Compound & Space group & System & Theory & Remark & Result \\
\hline
FeSnS3 & R3m & - & vdW-DF-C09 & not the ground state & DOS within ~0.2 eV of EF 0.848 states/eV per atom; spin polarization around the Fermi energy -65.50 %; largest atomic spin magnetic moment 1.297 Bohr magnetons \\
Cu₂NiSn & No. 6 & +3% shear deformation between [001] and [010] & DFT-LDA & - & DOS within ~0.2 eV of EF 0.431 states/eV per atom; strain energy per atom 1.927 meV/atom; shearing stress 1.625 GPa \\
CuCd₄As₃ & No. 187 & at 3 GPa & PBE+D3(BJ) & - & DOS within ~0.2 eV of EF 0.316 states/eV per atom \\
Ge₅Si₂C₃ & No. 8 & at 8 GPa & DFT (PBEsol) & - & DOS within ~0.2 eV of EF 0.279 states/eV per atom \\
Bi2O3 & R-3c & on the lattice of Cr2O3 & r2SCAN+rVV10 & - & DOS within ~0.2 eV of EF 0.068 states/eV per atom \\
Ag5CuSn2 & Pm & +3% uniaxial strain along [100], other dimensions held & DFT (PBE) & - & DOS within ~0.2 eV of EF 0.309 states/eV per atom; strain energy per atom 5.255 meV/atom; uniaxial stress (tension positive) 2.849 GPa \\
WReO₆ & - & 2D sheet & DFT (PBEsol) & - & DOS within ~0.2 eV of EF 0.278 states/eV per atom \\
TaSe₂ & No. 194 & constrained to the TaS₂ lattice & vdW-DF-cx & - & DOS within ~0.2 eV of EF 0.643 states/eV per atom \\
RuNi3Si4 & Pm & -0.5% biaxial strain in the (001) plane & r2SCAN meta-GGA & - & DOS within ~0.2 eV of EF 0.207 states/eV per atom \\
C16 Zr₂Ni & No. 140 & biaxial ε∥ = -0.8%, (001) plane & DFT (PBE) & - & DOS within ~0.2 eV of EF 1.058 states/eV per atom; strain energy per atom 1.446 meV/atom; average in-plane stress (tensile positive) -1.505 GPa \\
B2 YZn & No. 221 & - & DFT (PBE) & - & DOS within ~0.2 eV of EF 1.134 states/eV per atom; average electron speed at the Fermi level 3.024 10⁵ m/s; ħω_p (directional average) 4.171 eV; bulk resistivity × MFP, directional mean 10.91 10⁻¹⁶ Ω m² \\
TiGe2TaO6 & Fm-3m & at 8 GPa & DFT (PBEsol) & - & DOS within ~0.2 eV of EF 0.412 states/eV per atom \\
LiPd & No. 187 & - & r2SCAN meta-GGA & - & DOS within ~0.2 eV of EF 0.283 states/eV per atom; average electron speed at the Fermi level 8.044 10⁵ m/s \\
AlTiCN & No. 123 & - & DFT (PBEsol) & - & DOS within ~0.2 eV of EF 0.063 states/eV per atom \\
IrCuAl₂ & No. 123 & biaxial ε∥ = -3%, (100) plane & r2SCAN meta-GGA & - & DOS within ~0.2 eV of EF 0.318 states/eV per atom \\
Al₃P₂As & No. 164 & biaxial ε∥ = +1%, (0001) plane & DFT (PBEsol) & - & DOS within ~0.2 eV of EF 0.314 states/eV per atom; strain energy per atom 1.674 meV/atom; average in-plane stress (tensile positive) 1.529 GPa \\
NbWO₄ & No. 65 & - & LAK & - & DOS within ~0.2 eV of EF 0.474 states/eV per atom \\
Li & Im-3m & - & r2SCAN meta-GGA & - & DOS within ~0.2 eV of EF 0.438 states/eV per atom; average electron speed at the Fermi level 9.300 10⁵ m/s \\
BaZrO2 & R3m & -2% uniaxial strain along [0001] & DFT (PBEsol) & doubtful & DOS within ~0.2 eV of EF 0.316 states/eV per atom \\
TaW₄CN₄ & No. 187 & (0001) in-plane biaxial strain of +3%, no out-of-plane cell relaxation & r2SCAN meta-GGA & doubtful: the k-mesh, or the interpolation on it, may be too coarse & DOS within ~0.2 eV of EF 0.411 states/eV per atom \\
Zr₂CSn MAX phase & - & - & rev-vdW-DF2 & - & DOS within ~0.2 eV of EF 0.397 states/eV per atom \\
ZrTi2N3 & Immm & - & WC & - & DOS within ~0.2 eV of EF 0.418 states/eV per atom \\
FeCo₇ & No. 25 & - & DFT (PBE) & - & DOS within ~0.2 eV of EF 0.972 states/eV per atom; spin polarization around the Fermi energy -66.28 %; largest atomic spin magnetic moment 2.445 Bohr magnetons \\
WTiO₄ & No. 65 & (010) in-plane biaxial strain of +3%, no out-of-plane cell relaxation & r2SCAN meta-GGA & - & DOS within ~0.2 eV of EF 0.689 states/eV per atom; average in-plane stress (tensile positive) 17.62 GPa \\